Formula  Space group  System  Method  Remark  Result
Ba2CoB6O12(01-12) surface  R-3, #148  O (out of BO) termination above Ba, B (out of BO) and O  r2SCAN+U  -  theoretical Eg,surf 3.68 eV
Bi2O2(SO4)  C2/c, #15  Ni at the Bi position (Ni_Bi)  r2SCAN with HSE06 band edges  further charges may be stable  E_ZPL (electron capture, initial charge 0) 2.82 eV; structural relaxation energy after a defect of charge 0 captures an electron 1.05 eV; average phonon energy ⟨ħω⟩ for electron trapping at a defect of charge 0 59 meV; lower bound to the Huang-Rhys S factor for electron capture at a centre in charge state 0 17.9; classical barrier for electron capture by multiphonon emission at a center of charge 0 0.74 eV; PL band maximum ħω_max for radiative capture of a CBM electron in charge state 0 1.76 eV
chalcopyrite BeSnAs2  -  As vacancy (V_As)  r2SCAN with HSE06 band edges  -  charge-state transition level (+/0) referenced to the VBM 0.29 eV; donor ionization energy (+/0) 1.04 eV; acceptor ionization energy (0/−) 0.72 eV; charge-state transition level (0/−) under the CBM 0.62 eV
rhombohedral YOF  R-3m  interstitial Ta, in the growth that favours it most  r2SCAN with HSE06 band edges  further charges may be stable  ΔHf (EF = E_VBM + Eg/2) 4.31 eV
InGa3As4  P-43m  Ga vacancy, in the growth that favours it most  r2SCAN+rVV10 with HSE06 band edges  -  formation energy at the VBM for charge state +3 2.51 eV; formation energy at the VBM for charge state +2 2.56 eV; formation energy at the VBM for charge state +1 2.19 eV; formation energy at the VBM for charge state 0 2.83 eV; formation energy at the VBM for charge state -1 3.11 eV; formation energy at the VBM for charge state -2 3.59 eV
monoclinic gallium(III) oxide  -  Hf–Si complex (Hf_Ga–Si_Ga)  HSE06 hybrid DFT  shallow levels aren't counted  most favorable charge state for all EF from VBM to CBM 2 e
cubic gallium phosphide  -  S–Zn complex (S_P–Zn_Ga)  HSE06 hybrid DFT  -  binding energy (EF at the VBM, energy released on pairing) 0.63 eV; binding energy (EF at midgap, energy released on pairing) 0.63 eV; binding energy (EF at the CBM, energy released on pairing) 0.63 eV; binding energy (neutral pair from neutral constituents, energy released on pairing) 2.87 eV
palmierite-type Ba3Nb2O8(0001) surface  R-3m, #166  Ba termination above 3 O, from the bulk band edges  HSE06 hybrid DFT  -  electron affinity (EA) -0.69 eV
Ba2RhPt intermetallic  R3m, #160  -  r2SCAN+rVV10  -  geometric thickness of one layer (without vdW radii) 4.02 angstrom; relaxation strain of the exfoliated layer 0.2 %; centre-to-centre layer separation in the crystal 8.44 angstrom; d_min (interlayer, atom to atom) 5.10 angstrom
BaMg5Bi4 intermetallic  P-3m1, #164  Li at the Mg position (Li_Mg), Wyckoff position 1b at (0, 0, 0.5), most favourable chemical potential limit for the defect  r2SCAN+rVV10 with HSE06 band edges  -  formation energy at the VBM for charge state 0 0.42 eV; formation energy at the VBM for charge state -1 0.43 eV
potassium tellurite (K2TeO3)  P-3, #147  Te antisite on the K site (Te_K), site multiplicity 1, Wyckoff letter b, coordinates 0, 0, 0.5  r2SCAN with HSE06 band edges  -  charge-state transition level (2−/3−) referenced to the VBM 4.17 eV; charge-state transition level (2−/3−) under the CBM 0.59 eV
hafnium niobium carbide (HfNb2C2)  Immm, #71  (011) facet, Nb termination above C  r2SCAN meta-GGA  -  Δz of surface Nb (positive away from the slab center) -0.13 angstrom
In3Al5O12  Ia-3d  (100) surface, ending in half a plane of InAl over 2 O, from the bulk band edges  r2SCAN meta-GGA  -  IP 7.56 eV
ordered Mg0.75Zn0.25O  Cm, #8  Al at the Mg position (Al_Mg), Wyckoff position 2a (0.25, 0, 0.92)  HSE06 hybrid DFT  -  charge-state transition level (+/0) referenced to the VBM 4.21 eV; donor ionization energy (+/0) 0.11 eV
vanadium iridium germanide (VIrGe)  F-43m, #216  (311) facet, a half-occupied layer of Ir termination above Ge, from the bulk band edges  HSE06 hybrid DFT  -  IP 5.00 eV
Cu6Zn3As4S12  R3  S vacancy, site 9b at 0.19 0.13 0.75, in the growth that favours it most  r2SCAN with HSE06 band edges  further charges may be stable  ΔHf (EF = E_VBM + Eg/2) 1.91 eV